Computed values

Crystal  Space group  Functional  Remark  net spin moment [Bohr magnetons per atom]
AlRuSc  I4mm, tetragonal  r²SCAN  -  0.0
Bi₁₇O₃₆VY₆  P1, triclinic  r²SCAN  the magnetic order is undecided  0.0